First-principles data

According to PET-MAD-S 1.6 (machine-learned potential), Ta2NbAsP2 in Cc has an isotropic aggregate VS of 3.194 km/s and a Debye temperature from elastic constants of 415.9 K. At the PET-OMat-S (machine-learned potential) level, monoclinic Au₂Ag₂Nb in Cm, monoclinic shows an isotropic aggregate VS of 1.538 km/s and a Debye temperature from elastic constants of 198.3 K. At the MACE-MPA-0 (machine-learned potential) level, CuPbGeAs3 in P1 shows an isotropic aggregate VS of 1.524 km/s and a Debye temperature from elastic constants of 174.3 K. According to PET-OMat-S (machine-learned potential), monoclinic Cd₂Li₂Cs₂TeSe₃ in C2, monoclinic has an isotropic aggregate VS of 1.502 km/s and a Debye temperature from elastic constants of 158.2 K.